diffusion Monte Carlo on cohesion (with LDA's fixed nodes) gives alpha-CsSO2F (space group Pnma) a cohesive energy E_coh from diffusion quantum Monte Carlo of 3.88 eV atom⁻¹.

When CdCr2S4 (Fd-3m) is measured, the Curie temperature is 84.5 K (spinel, single crystal). HSE06 fit to orders, Monte Carlo predicts that spinel cadmium chromium sulfide (space group Fd-3m) has a Curie temperature from HSE06 energy mapping of 134 K.